Ni2SiSe4 (space group Fd-3m)
functional: DFT (LDA)
mean density of states in a window of roughly ±0.4 eV centred on E_F: 0.578 states/eV per atom

monoclinic ordered TiCoSi₀.₅Ge₀.₅ (space group P2₁/m), at a pressure of 8 GPa
functional: DFT-PBEsol
mean density of states in a window of roughly ±0.4 eV centred on E_F: 0.750 states/eV per atom

MnAl6 (space group Cmcm)
functional: r²SCAN-L
mean density of states in a window of roughly ±0.4 eV centred on E_F: 0.336 states/eV per atom

orthorhombic Mn-Ni-Pd-Al compound Mn₂NiPdAl₄ (space group Pmmm), +4.5% equibiaxial strain in (001)
functional: DFT-r2SCAN
mean density of states in a window of roughly ±0.4 eV centred on E_F: 0.398 states/eV per atom
DOS spin polarization near E_F: -0.90 %
maximum site-projected spin moment: 3.027 μB

PtFe6Ni7 (space group P4/mmm), at 1.5 GPa
functional: OFR2
mean density of states in a window of roughly ±0.4 eV centred on E_F: 0.809 states/eV per atom
DOS spin polarization near E_F: -48.29 %
maximum site-projected spin moment: 2.777 μB

tetragonal ordered Mg₀.₅Cd₀.₅Zn₂Rh₄Si (space group I4/mmm), +3% [001]/[100] shear strain
functional: r²SCAN+D3(BJ)-ATM+SOC
mean density of states in a window of roughly ±0.4 eV centred on E_F: 0.317 states/eV per atom

orthorhombic hafnium niobium molybdenum sulfide HfNb₂MoS₈ (space group Imm2)
functional: GAM
mean density of states in a window of roughly ±0.4 eV centred on E_F: 0.637 states/eV per atom

trigonal Y₉Al₃SO₂ (space group P-3m1)
functional: TM
mean density of states in a window of roughly ±0.4 eV centred on E_F: 0.638 states/eV per atom

trigonal ordered VSe₀.₂₅Te₁.₇₅ (space group P3m1)
functional: vdW-DF2
mean density of states in a window of roughly ±0.4 eV centred on E_F: 0.527 states/eV per atom
DOS spin polarization near E_F: 60.11 %
maximum site-projected spin moment: 1.458 μB

trigonal ordered Pb₂HgSe₂.₅Te₀.₅ (space group P-3m1)
functional: rVV10
mean density of states in a window of roughly ±0.4 eV centred on E_F: 0.256 states/eV per atom

Sr3Sc2HfO9 (space group P-3m1)
functional: SCAN+rVV10
mean density of states in a window of roughly ±0.4 eV centred on E_F: 0.713 states/eV per atom

Ni3Ag6In2 (space group C2/m)
functional: DFT-r2SCAN
mean density of states in a window of roughly ±0.4 eV centred on E_F: 0.512 states/eV per atom
shear modulus (VRH average): 30.00 GPa
Hill-averaged Young's modulus: 83.13 GPa
isotropic Poisson ratio (VRH): 0.386
polycrystalline longitudinal sound velocity: 4.014 km/s
polycrystalline shear wave velocity: 1.733 km/s